Computed values

Calculations on the (010) surface of Y2ScAlO6 (space group P2_1/c, #14) (11.1-Å-thick slab) with HSE06 yield a calculated band-gap energy of 4.98 eV.
Calculations on LaYTe2O2 (space group Aea2) with PBEsol yield a calculated band-gap energy of 0.00 eV.
With HSE12s, we obtain for the (001) surface of TbScGe (space group I4/mmm, #139) (7.7-Å-thick slab) a calculated band-gap energy of 0.00 eV.
Calculations on a (100) film of EuZnSbF (about 8 Å thick, with Bi for the outermost Sb) with r2SCAN (remark: doubtful: the gap is so narrow that the bands may be crossed or inverted) yield a calculated band-gap energy of 0.13 eV.
Calculations on AgCdHgBSe4 (space group I-4, #82) with r2SCAN yield a calculated band-gap energy of 0.35 eV.
With HSE06, we obtain for the (10-10) surface of Sc3Pd2Al3Si (space group P-62m, #189) (18.4-Å-thick slab) a calculated band-gap energy of 0.00 eV.
With HSE06+D3(BJ), we obtain for a free-standing 2D crystal of HfTeSe4 (space group P2/m, #10) (layer count 3) a calculated band-gap energy of 1.34 eV.
Calculations on the (110) surface of TaNb2W8 (space group C2/m, #12) (9.3-Å-thick slab) with HSEsol yield a calculated band-gap energy of 0.00 eV.